DFT results

[rev-vdW-DF2] reaction Al(CH3CH(CH2)CH3)(CH2CHCH2)* → Al(CH3CH(CH2)CH3)* + CH2CHCH2* on Al/Rh-terminated RhAl(110): Al–C distance in the transition state, breaking bond = 2.86 Å, magnitude of the imaginary frequency at the transition state in the rigid-slab approximation = 68 cm^-1, net QTAIM charge on the adsorbate in the transition state = 0.34 e, ΔZPE‡ (forward) = 0.00 eV
[rev-vdW-DF2] Al–Cp bond cleavage in adsorbed Al(N(CH3)2)(Cp) that leaves both Al(N(CH3)2) and Cp bound to Al/Ir-terminated IrAl(110): Al–C distance in the transition state, breaking bond = 2.85 Å, magnitude of the imaginary frequency at the transition state in the rigid-slab approximation = 166 cm^-1, net QTAIM charge on the adsorbate in the transition state = 0.68 e, ΔZPE‡ (forward) = -0.02 eV
[rev-vdW-DF2] the reaction Al(N(CH3)2)2(MeCp)* → Al(N(CH3)2)2* + (MeCp)* on Al/Sc-terminated Al3Sc(111): Al–C distance in the transition state, breaking bond = 2.66 Å, magnitude of the imaginary frequency at the transition state in the rigid-slab approximation = 66 cm^-1, net QTAIM charge on the adsorbate in the transition state = -0.94 e, ΔZPE‡ (forward) = -0.05 eV
[rev-vdW-DF2] Al(CH3)ClI* fragmentation step giving AlClI* + CH3* on a θ-CuAl2(001) slab terminated by Al: Al–C distance in the transition state, breaking bond = 2.66 Å, magnitude of the imaginary frequency at the transition state in the rigid-slab approximation = 111 cm^-1, net QTAIM charge on the adsorbate in the transition state = -0.75 e, ΔZPE‡ (forward) = -0.01 eV
[rev-vdW-DF2] reaction Al(CH3)* → Al* + CH3* on Al-terminated Al3Ti(110): Al–C distance in the transition state, breaking bond = 2.65 Å, magnitude of the imaginary frequency at the transition state in the rigid-slab approximation = 110 cm^-1, net QTAIM charge on the adsorbate in the transition state = -0.71 e, ΔZPE‡ (forward) = -0.03 eV
[rev-vdW-DF2] reaction Al(N(CH3)2)2(Cp)* → Al(N(CH3)2)2* + (Cp)* on Al-terminated γ-TiAl(110): Al–C distance in the transition state, breaking bond = 2.58 Å, magnitude of the imaginary frequency at the transition state in the rigid-slab approximation = 79 cm^-1, net QTAIM charge on the adsorbate in the transition state = -1.31 e, ΔZPE‡ (forward) = -0.05 eV
[rev-vdW-DF2] reaction Al(iPr-amd)(CH3)* → Al(iPr-amd)* + CH3* on Al/Ni-terminated NiAl(110), iPr-amd: N,N'-diisopropylacetamidinate: Al–C distance in the transition state, breaking bond = 2.96 Å, magnitude of the imaginary frequency at the transition state in the rigid-slab approximation = 32 cm^-1, net QTAIM charge on the adsorbate in the transition state = 0.60 e, ΔZPE‡ (forward) = -0.03 eV
[rev-vdW-DF2] reaction Al(CH3CH(CH2)CH3)(Cp)* → Al(CH3CH(CH2)CH3)* + (Cp)* on Al-terminated RuAl(100): Al–C distance in the transition state, breaking bond = 2.83 Å, magnitude of the imaginary frequency at the transition state in the rigid-slab approximation = 172 cm^-1, net QTAIM charge on the adsorbate in the transition state = -0.93 e, ΔZPE‡ (forward) = -0.02 eV